Formula; Symmetry; System; Method; Remark; Theoretical min. direct gap [eV]
C₁₆H₁₂N₂O₈PtS₄; P1̄, No. 2; at 2 GPa; HSE06+D3(BJ); doubtful: the cell isn't fully relaxed; 2.141
CsPbBr₃; I4/mcm, No. 140; -; r²SCAN-L; -; 2.185
alpha-CsReO4; I41/amd; -; DFT-LDA; -; 4.122
Ga5Al3Sb8; R3m; -; PBEsol+D3; -; 0.324
AgNaAl₂Te₄; I4̄, No. 82; -; r²SCAN; -; 2.017
KClF6; R-3m; +1.6% biaxial strain in the (11-20) plane, other dimensions held; SCAN; -; 3.648
Ag₃LaGa₂O₆; C2/m, No. 12; -2% uniaxial strain along [100]; r²SCANh+SOC; -; 2.157
KLaTi2O6; Amm2; started as Cm; rSCAN; -; 2.625